Computed values

Calculations on NiGeO₃ (P2₁/c) (temperature: 300) with HSE yield a relative weight of the four-phonon channel in the scattering of phonons that carry heat, from HSE06-based Boltzmann transport at room temperature of 4.8 % and a phonon mean free path at 50% cumulative lattice thermal conductivity at room temperature (BTE, HSE06) of 54.6 nm.
With r²SCAN, we obtain for the (110) Be₂LiBO₄ surface (Pmn2₁) a surface energy of 1.17 J/m^2.